Simulation summary

W3NbSSe7 (Pm), neutral selenium on the tungsten site (site 2 of 3), 24-atom cell, from the pure elements by r2SCAN (remark: doubtful: it includes the strain energy of another functional's geometry) -> defect formation energy 5.00 eV